Calculated properties

Calculations on LuScIn4O4 (space group R-3m) with DFT (r2SCAN) yield a V/N of 18.1 Å^3/atom.
Calculations on MgHg2Te3 (space group P3m1, trigonal) with r²SCAN+rVV10 yield a formation energy per atom of -0.44 eV/atom.
Calculations on Mg2Al2Ge2O9 (space group P-3c1, trigonal) with DFT (r2SCAN) yield a calculated density of 4.65 g/cm³, a decomposition energy ΔEd (compound minus competing phases) of 60 meV/atom and a cohesive energy (E_coh) of 5.54 eV/atom.
With r²SCAN+U, we obtain for CaFe3Ti4O12 (space group Im-3) a bulk modulus K of 217 GPa.
With r²SCAN+D4, we obtain for Sb4PoTe2 (space group R-3m) a calculated density of 6.95 g/cm³ and a total density of states (TDOS) at EF of 0.039 per eV per atom.
With DFT (PBEsol), we obtain for a (111)-oriented surface of HfSi (space group Cmcm, orthorhombic) an E_surf of 1.78 J m⁻².
Calculations on CuZn23Mo7TcN32 (space group P1) with r²SCANh yield a V/N of 12.0 Å^3/atom.
With DFT (r2SCAN), we obtain for PbGe5O12 (space group P-31m, trigonal) a V/N of 9.9 Å^3/atom.
Calculations on a (010)-oriented surface of Cs3Sc7Zr3S15 (space group Cm, monoclinic) with DFT (r2SCAN) yield an ionization potential (IP) of 3.84 eV.
With DFT (r2SCAN), we obtain for a (0001)-oriented surface of Pt7IrO15F (space group R3, rhombohedral) an E_surf of 1.52 J m⁻².
With r²SCAN+rVV10, we obtain for K24Hg4BiAsTe10 (space group R3m, rhombohedral) a V/N of 41.0 Å^3/atom.
Calculations on cubic perovskite SrCoO3 (space group Pm-3m) with DFT (r2SCAN) yield a calculated band-gap energy of 0.00 eV.
Calculations on Lu5Ir4Ge10 (space group P4/mbm) with DFT (r2SCAN) yield a net magnetization of 0.00 μ_B/atom.
With DFT (r2SCAN), we obtain for a (210)-oriented surface of Ni2ZnGe3 (space group C2221, orthorhombic) (spin-unpolarized) an E_surf of 1.20 J m⁻².
With DFT (r2SCAN), we obtain for a (001)-oriented surface of ZrIr2Zn (space group Cmcm, orthorhombic) an E_surf of 1.77 J m⁻².
Calculations on LiFeVO4 (space group Pnma) (ion: Fe, by: vacancy, directions: 1) with r²SCAN+U (on a learned potential's structures, which DFT didn't relax again where its forces were small, with any size correction from that potential's own relaxations) yield a migration energy for vacancy-mediated Fe diffusion along the most favorable pathway of 1.37 eV.